r2SCAN run on rhombohedral Gd14Cu13AuO42 (No. 148) (remark: the magnetic order is undecided) finished: net magnetic moment μ = 0.00 Bohr magnetons per atom
r2SCAN+rVV10 run on cubic K2Sn2O3 finished: net magnetic moment μ = 0.00 Bohr magnetons per atom
HSE06 run on orthorhombic NaZnF3 (No. 62) finished: net magnetic moment μ = 0.00 Bohr magnetons per atom
r2SCAN run on orthorhombic LuMnB2 (No. 62) finished: net magnetic moment μ = 0.00 Bohr magnetons per atom
PBEsol run on BaPd2Cd2 (I4/mmm) finished: net magnetic moment μ = 0.00 Bohr magnetons per atom
OFR2 run on monoclinic Ti3NbMo2Ga5Ge7 (No. 5) finished: net magnetic moment μ = 0.00 Bohr magnetons per atom
r2SCAN run on orthorhombic Li5MnN2 (No. 47) finished: net magnetic moment μ = 0.00 Bohr magnetons per atom
HSE06 run on cubic Sr4Pb4FeGa3V4O24 (No. 215) finished: net magnetic moment μ = 0.00 Bohr magnetons per atom
PBEsol run on hexagonal ScCo3B2 (No. 191) finished: net magnetic moment μ = 0.00 Bohr magnetons per atom
r2SCANh run on tetragonal Sr4YBiSe4 (No. 87) finished: net magnetic moment μ = 0.00 Bohr magnetons per atom
r2SCAN+rVV10 run on NaDySe2 (R-3m) (remark: 4f moments left out) finished: net magnetic moment μ = 0.00 Bohr magnetons per atom
r2SCAN run on monoclinic ZnZr6N3 (No. 11) finished: net magnetic moment μ = 0.00 Bohr magnetons per atom